Formula  System  Functional  Remark  Result
surface reaction CH3CH2I_ads → CH3CHI_ads + H_ads on Mo(110) with 8.9 × 10¹⁴ cm⁻² of preadsorbed Cl  slab area 1.12 × 10⁻¹⁴ cm² per cell  harmonic transition-state theory on RPBE//rev-vdW-DF2  the layer rearranges into a higher form than its reference, and a lower one may exist; the reactant is unbound in this method, so this means little  log10(k1/s⁻¹), forward step, T = 200 °C -18.6; log10(k1/s⁻¹), forward step, T = 300 °C -13.3; log10(k1/s⁻¹), forward step, T = 400 °C -9.5
the reaction NiCp2* → Ni(cyclo[CCHCHCHCH])(Cp)* + H* on Ni/Si-terminated NiSi(111) precovered with 3.9 I per nm²  1.54 nm² cell  harmonic transition-state theory on optB88-vdW//rev-vdW-DF2  the same calculation in rev-vdW-DF2 missed its lab check on clean surfaces' barriers; may be too fast, as any rise to the separated fragments isn't counted  log10(k1/s⁻¹), forward step, T = 200 °C 4.9; log10(k1/s⁻¹), forward step, T = 300 °C 6.5; log10(k1/s⁻¹), forward step, T = 400 °C 7.6
RuAl(100) surface reaction CH3CCHCCH2* → CH2CCHCCH2* + H* (Al-terminated slab, 7.4 at./nm² of preadsorbed Al)  slab area 1.07 × 10⁻¹⁴ cm² per cell  harmonic transition-state theory on rev-vdW-DF2  this method missed its lab check on clean surfaces' barriers  log10(k1/s⁻¹), forward step, T = 200 °C 0.6; log10(k1/s⁻¹), forward step, T = 300 °C 2.6; log10(k1/s⁻¹), forward step, T = 400 °C 4.1; log10 of the reverse reaction rate per site in s⁻¹ at unit coverages and 300 °C 2.7
reaction CH3C(CH2)CH2* → tmm* + H* on Al-terminated NiAl(100)  tmm: trimethylenemethane  harmonic transition-state theory on RPBE//rev-vdW-DF2  -  log10(k1/s⁻¹), forward step, T = 200 °C 5.8; log10(k1/s⁻¹), forward step, T = 300 °C 7.1; log10(k1/s⁻¹), forward step, T = 400 °C 8.0; log10 of the reverse reaction rate per site in s⁻¹ at unit coverages and 300 °C 1.6
reaction Rh(Me-amd)(CO)2* → Rh(Me-amd)(CO)* + CO* on Rh(111) precovered with 1.9 Me-amd per nm²  1.57 nm² cell, Me-amd: N,N'-dimethylacetamidinate  harmonic transition-state theory on RPBE//rev-vdW-DF2  may be too fast, as any rise to the separated fragments isn't counted  log10(k1/s⁻¹), forward step, T = 200 °C 13.0; log10(k1/s⁻¹), forward step, T = 300 °C 13.1; log10(k1/s⁻¹), forward step, T = 400 °C 13.1; log10 of the reactive sticking probability at 300 °C, assuming no blocking by the layer -7.3
reaction Ru(cyclo[C(CH(CH3)2)CHCHC(CH2)CHCH])* → Ru* + cyclo[C(CH(CH3)2)CHCHC(CH2)CHCH]* on Ru(0001)  -  harmonic transition-state theory on rev-vdW-DF2  this method missed its lab check on barriers; an adsorbate's ring lies on the surface, and has nearly left its metal  log10(k1/s⁻¹), forward step, T = 200 °C 9.4; log10(k1/s⁻¹), forward step, T = 300 °C 10.0; log10(k1/s⁻¹), forward step, T = 400 °C 10.4
the reaction Hf(NH2)Cp2Cl2* → HfCp2Cl2* + NH2* on Hf/N-terminated HfN(100)  -  harmonic transition-state theory on rev-vdW-DF2  this method missed its lab check on barriers; an adsorbate's ring lies on the surface, and has nearly left its metal  log10(k1/s⁻¹), forward step, T = 200 °C -1.6; log10(k1/s⁻¹), forward step, T = 300 °C 1.0; log10(k1/s⁻¹), forward step, T = 400 °C 2.8
the reaction Mo(cyclo[CCHCHCHCH])(Cp)* → Mo(Cp)* + cyclo[CCHCHCHCH]* on Mo/Si-terminated tetragonal MoSi2(110)  -  harmonic transition-state theory on r2SCAN+rVV10//rev-vdW-DF2  the same calculation in rev-vdW-DF2 missed its lab check on barriers; an adsorbate's ring lies on the surface, and has nearly left its metal; the saddle has no imaginary mode on a rigid slab  log10(k1/s⁻¹), forward step, T = 200 °C 5.3; log10(k1/s⁻¹), forward step, T = 300 °C 6.6; log10(k1/s⁻¹), forward step, T = 400 °C 7.6
dissociation of adsorbed CH3OH into adsorbed CH3 and OH on the (101) surface of θ-CuAl2, Al/Cu-terminated  -  harmonic transition-state theory on optB88-vdW//rev-vdW-DF2  the same calculation in rev-vdW-DF2 missed its lab check on barriers  log10(k1/s⁻¹), forward step, T = 200 °C 2.1; log10(k1/s⁻¹), forward step, T = 300 °C 4.0; log10(k1/s⁻¹), forward step, T = 400 °C 5.3; log10 of the reverse reaction rate per site in s⁻¹ at unit coverages and 300 °C -9.8; log10 of the probability of reaction per surface impingement from the gas at 300 °C -6.0
the reaction CH3CH(CH3)OH* → CH3CH(CH2)OH* + H* on Ir(111) precovered with 7.8 CO per nm²  1.03 nm² cell  harmonic transition-state theory on RPBE//rev-vdW-DF2  the layer rearranges into a higher form than its reference, and a lower one may exist; may be too fast, as any rise to the separated fragments isn't counted; the reactant is unbound in this method, so this means little  log10(k1/s⁻¹), forward step, T = 200 °C -1.4; log10(k1/s⁻¹), forward step, T = 300 °C 1.0; log10(k1/s⁻¹), forward step, T = 400 °C 2.7
Me-amd* + SiI* formation from SiIN(C(CH3)(NCH3))(CH3)* on (110)-oriented, Co/Si-terminated CoSi2  Me-amd: N,N'-dimethylacetamidinate  harmonic transition-state theory on RPBE//rev-vdW-DF2  -  log10(k1/s⁻¹), forward step, T = 200 °C 11.1; log10(k1/s⁻¹), forward step, T = 300 °C 11.5; log10(k1/s⁻¹), forward step, T = 400 °C 11.7; log10 of the reverse reaction rate per site in s⁻¹ at unit coverages and 300 °C 1.7
surface reaction Mo(NH)I3(ads) → MoNI3(ads) + H(ads) on the Mo/N-terminated (001) plane of β-Mo2N  -  harmonic transition-state theory on r2SCAN+rVV10//rev-vdW-DF2  the same calculation in rev-vdW-DF2 missed its lab check on barriers; the program warned about an electronic state; further bonds break past the saddle  log10(k1/s⁻¹), forward step, T = 200 °C 3.5; log10(k1/s⁻¹), forward step, T = 300 °C 5.2; log10(k1/s⁻¹), forward step, T = 400 °C 6.4; log10 of the reverse reaction rate per site in s⁻¹ at unit coverages and 300 °C 1.7
reaction Al(Me-amd)* → Al* + Me-amd* on Al-terminated Ni2Al3(10-11)  Me-amd: N,N'-dimethylacetamidinate  harmonic transition-state theory on rev-vdW-DF2  this method missed its lab check on barriers  log10(k1/s⁻¹), forward step, T = 200 °C 6.4; log10(k1/s⁻¹), forward step, T = 300 °C 7.6; log10(k1/s⁻¹), forward step, T = 400 °C 8.4; log10 of the reverse reaction rate per site in s⁻¹ at unit coverages and 300 °C 2.4
surface dissociation step SiHI2* + * → SiHI* + I* on Si/Ti-terminated Ti5Si3(0001)  -  harmonic transition-state theory on RPBE//rev-vdW-DF2  the program warned about an electronic state; further bonds break past the saddle  log10(k1/s⁻¹), forward step, T = 200 °C 4.8; log10(k1/s⁻¹), forward step, T = 300 °C 6.2; log10(k1/s⁻¹), forward step, T = 400 °C 7.2; log10 of the reverse reaction rate per site in s⁻¹ at unit coverages and 300 °C -3.9
the reaction SiH2I2* → SiHI2* + H* on Co/Si-terminated CoSi(100) precovered with 3.4 CO per nm²  1.17 nm² cell  harmonic transition-state theory on RPBE//rev-vdW-DF2  an adsorbed state may be short-lived  log10(k1/s⁻¹), forward step, T = 200 °C 11.2; log10(k1/s⁻¹), forward step, T = 300 °C 11.5; log10(k1/s⁻¹), forward step, T = 400 °C 11.8
Al(CH3)3* + CuI* → Al(CH3)3I* + Cu* on Al/Cu-terminated η2-CuAl(001) (b < c < a setting)  -  harmonic transition-state theory on r2SCAN+rVV10//rev-vdW-DF2  the same calculation in rev-vdW-DF2 missed its lab check on barriers; further bonds break past the saddle  log10 of the forward reaction rate per site in s⁻¹ at unit coverages and 200 °C -1.2; log10 of the forward reaction rate per site in s⁻¹ at unit coverages and 300 °C 1.0; log10 of the forward reaction rate per site in s⁻¹ at unit coverages and 400 °C 2.5; log10 of the reverse reaction rate per site in s⁻¹ at unit coverages and 300 °C 9.7